Relaxed structures from a DFT study of the reaction Zn (adatom) + In (top layer) → Zn (top layer) + In (adatom) (incorporation of an adatom) on clean InAs(110)

They can include metastable forms and reference structures, such as a clean host or a free molecule. Learned potentials proposed many of the starting structures, and made any amorphous part.

A slab (As30H12In30Zn), relaxed in r2SCAN+rVV10 with the first 24 atoms held:
73
Lattice="12.9031 0 0 0 12.1652 0 0 0 22.5" pbc="T T F"
H 0 1.01 6
H 4.301 1.01 6
H 8.602 1.01 6
H 0 7.093 6
H 4.301 7.093 6
H 8.602 7.093 6
H 2.151 3.679 6.18
H 6.452 3.679 6.18
H 10.753 3.679 6.18
H 2.151 9.761 6.18
H 6.452 9.761 6.18
H 10.753 9.761 6.18
In 0 0 7.429
In 4.301 0 7.429
In 8.602 0 7.429
As 2.151 4.562 7.429
As 6.452 4.562 7.429
As 10.753 4.562 7.429
In 0 6.083 7.429
In 4.301 6.083 7.429
In 8.602 6.083 7.429
As 2.151 10.645 7.429
As 6.452 10.645 7.429
As 10.753 10.645 7.429
In 2.149 2.944 9.528
In 6.452 2.944 9.528
In 10.753 2.955 9.54
In 2.143 9.029 9.534
In 6.459 9.029 9.534
In 10.753 9.042 9.545
As 4.301 1.419 9.606
As 8.608 1.423 9.61
As 12.897 1.423 9.611
As 4.301 7.522 9.592
As 8.61 7.508 9.611
As 12.895 7.508 9.611
As 10.753 4.443 11.735
As 2.165 4.471 11.681
As 6.437 4.471 11.681
In 0.002 5.978 11.735
In 4.3 6.035 11.739
In 8.601 5.977 11.734
As 2.124 10.49 11.738
As 6.478 10.491 11.737
In 4.3 11.971 11.67
In 8.611 12.043 11.723
In 12.895 12.043 11.724
As 10.753 10.485 11.766
As 4.301 1.39 13.779
As 0.028 1.447 13.858
As 8.573 1.446 13.857
In 10.752 2.925 13.924
In 2.191 2.982 13.866
In 6.411 2.982 13.866
As 0.031 7.469 13.928
As 4.301 7.524 13.899
As 8.569 7.469 13.926
In 10.752 8.982 13.999
In 2.18 9.054 13.998
In 6.421 9.056 13.996
Zn 4.305 5.673 15.379
In 8.614 5.454 15.601
In 12.891 5.452 15.601
In 0.004 11.634 15.553
In 8.598 11.634 15.554
In 4.301 11.745 15.717
As 2.368 4.394 16.114
As 6.236 4.392 16.117
As 10.752 4.13 16.314
As 2.147 10.371 16.304
As 6.455 10.371 16.304
As 10.752 10.353 16.273
In 4.297 2.424 16.95

A slab (As30H12In30Zn), relaxed in r2SCAN+rVV10 with the first 24 atoms held:
73
Lattice="12.9031 0 0 0 12.1652 0 0 0 22.5" pbc="T T F"
H 0 1.01 6
H 4.301 1.01 6
H 8.602 1.01 6
H 0 7.093 6
H 4.301 7.093 6
H 8.602 7.093 6
H 2.151 3.679 6.18
H 6.452 3.679 6.18
H 10.753 3.679 6.18
H 2.151 9.761 6.18
H 6.452 9.761 6.18
H 10.753 9.761 6.18
In 0 0 7.429
In 4.301 0 7.429
In 8.602 0 7.429
As 2.151 4.562 7.429
As 6.452 4.562 7.429
As 10.753 4.562 7.429
In 0 6.083 7.429
In 4.301 6.083 7.429
In 8.602 6.083 7.429
As 2.151 10.645 7.429
As 6.452 10.645 7.429
As 10.753 10.645 7.429
In 6.445 2.941 9.525
In 10.757 2.94 9.53
In 2.152 2.964 9.543
In 2.155 9.042 9.545
In 6.428 9.029 9.533
In 10.77 9.031 9.534
As 0.011 1.424 9.609
As 4.29 1.422 9.609
As 8.6 1.42 9.608
As 0.009 7.505 9.612
As 4.289 7.499 9.617
As 8.602 7.536 9.582
As 2.16 4.443 11.734
As 6.439 4.48 11.672
As 10.753 4.459 11.699
In 0.013 5.977 11.74
In 8.602 5.99 11.678
As 6.415 10.489 11.737
As 10.781 10.511 11.726
In 0.026 12.047 11.725
In 4.278 12.036 11.717
In 8.589 11.975 11.675
In 4.286 6.018 11.783
As 2.15 10.467 11.776
As 8.582 1.408 13.778
In 6.442 2.984 13.845
As 8.599 7.63 13.764
As 4.305 1.435 13.851
As 0.012 1.45 13.857
In 10.735 2.936 13.869
As 12.886 7.468 13.931
In 2.171 2.983 13.969
As 4.327 7.38 14.03
In 2.196 8.947 14.009
In 6.378 9.049 13.995
In 10.784 9.091 13.986
In 8.587 5.681 15.424
Zn 4.177 5.483 15.541
In 0.11 5.453 15.612
In 0.016 11.64 15.553
In 4.294 11.635 15.561
In 8.6 11.738 15.686
As 6.437 4.384 16.119
As 10.652 4.282 16.191
As 2.272 4.205 16.307
As 2.152 10.342 16.279
As 6.448 10.374 16.298
As 10.76 10.385 16.297
In 8.339 2.421 16.931

A slab (As30H12In30Zn), relaxed in r2SCAN+rVV10 with the first 24 atoms held:
73
Lattice="12.9031 0 0 0 12.1652 0 0 0 22.5" pbc="T T F"
H 0 1.01 6
H 4.301 1.01 6
H 8.602 1.01 6
H 0 7.093 6
H 4.301 7.093 6
H 8.602 7.093 6
H 2.151 3.679 6.18
H 6.452 3.679 6.18
H 10.753 3.679 6.18
H 2.151 9.761 6.18
H 6.452 9.761 6.18
H 10.753 9.761 6.18
In 0 0 7.429
In 4.301 0 7.429
In 8.602 0 7.429
As 2.151 4.562 7.429
As 6.452 4.562 7.429
As 10.753 4.562 7.429
In 0 6.083 7.429
In 4.301 6.083 7.429
In 8.602 6.083 7.429
As 2.151 10.645 7.429
As 6.452 10.645 7.429
As 10.753 10.645 7.429
In 2.143 2.958 9.541
In 6.457 2.958 9.541
In 10.755 2.956 9.542
In 2.154 9.02 9.523
In 6.447 9.021 9.525
In 10.753 9.033 9.536
As 0 1.427 9.607
As 4.301 1.444 9.589
As 8.604 1.432 9.602
As 4.301 7.493 9.624
As 8.605 7.505 9.61
As 12.901 7.506 9.61
As 2.136 4.424 11.737
As 6.467 4.424 11.734
As 10.754 4.41 11.749
In 4.3 5.933 11.741
In 8.612 5.96 11.724
In 12.895 5.964 11.726
As 2.155 10.527 11.696
As 6.452 10.534 11.693
As 10.755 10.525 11.727
In 0.002 12.059 11.725
In 4.301 12.063 11.686
In 8.607 12.063 11.719
As 4.301 1.502 13.792
As 0.034 1.425 13.886
As 8.571 1.425 13.883
As 4.303 7.414 13.938
As 0.008 7.506 13.874
As 8.593 7.505 13.871
In 2.188 8.991 13.858
In 6.415 8.994 13.851
In 10.75 9.009 13.919
In 10.753 2.933 13.992
In 2.159 3.034 14.025
In 6.446 3.035 14.022
Zn 4.309 5.499 15.523
In 8.653 11.587 15.54
In 12.861 11.586 15.542
In 4.303 11.711 15.453
In 0.054 5.516 15.583
In 8.557 5.514 15.577
As 2.208 10.341 16.189
As 6.401 10.341 16.185
As 10.757 4.273 16.273
As 2.278 4.372 16.271
As 6.334 4.37 16.271
As 10.754 10.248 16.292
In 4.313 8.214 16.966

A slab (As30H12In30Zn), relaxed in r2SCAN+rVV10 with the first 24 atoms held:
73
Lattice="12.9031 0 0 0 12.1652 0 0 0 22.5" pbc="T T F"
H 0 1.01 6
H 4.301 1.01 6
H 8.602 1.01 6
H 0 7.093 6
H 4.301 7.093 6
H 8.602 7.093 6
H 2.151 3.679 6.18
H 6.452 3.679 6.18
H 10.753 3.679 6.18
H 2.151 9.761 6.18
H 6.452 9.761 6.18
H 10.753 9.761 6.18
In 0 0 7.429
In 4.301 0 7.429
In 8.602 0 7.429
As 2.151 4.562 7.429
As 6.452 4.562 7.429
As 10.753 4.562 7.429
In 0 6.083 7.429
In 4.301 6.083 7.429
In 8.602 6.083 7.429
As 2.151 10.645 7.429
As 6.452 10.645 7.429
As 10.753 10.645 7.429
In 2.152 2.968 9.549
In 6.436 2.959 9.541
In 10.766 2.952 9.539
In 2.158 9.031 9.534
In 6.439 9.018 9.524
In 10.756 9.018 9.523
As 0.01 1.427 9.607
As 4.293 1.427 9.606
As 8.599 1.45 9.583
As 0.008 7.505 9.612
As 4.294 7.493 9.622
As 8.6 7.503 9.612
As 6.412 4.433 11.728
As 10.778 4.435 11.728
In 8.591 5.91 11.695
In 0.025 5.969 11.734
As 2.154 10.498 11.741
As 6.45 10.522 11.701
As 10.751 10.541 11.689
In 4.292 12.045 11.712
In 0.017 12.051 11.719
In 8.592 12.064 11.674
As 2.16 4.413 11.757
In 4.283 6.003 11.787
As 8.577 1.557 13.744
As 8.595 7.468 13.845
In 10.743 9.008 13.846
As 0.007 1.418 13.88
As 4.313 1.408 13.873
As 12.901 7.501 13.893
In 2.198 8.959 13.929
In 6.406 8.97 13.855
In 2.173 2.981 14.035
In 10.778 2.998 13.977
In 6.398 3.056 14.02
As 4.308 7.406 14.008
In 8.59 11.784 15.402
Zn 4.296 5.51 15.543
In 0.068 11.59 15.547
In 0.077 5.502 15.597
In 4.221 11.6 15.558
In 8.546 5.505 15.662
As 6.525 10.391 16.16
As 10.663 10.391 16.159
As 2.286 4.332 16.267
As 6.31 4.347 16.287
As 10.772 4.269 16.293
As 2.145 10.228 16.306
In 8.571 8.428 16.975
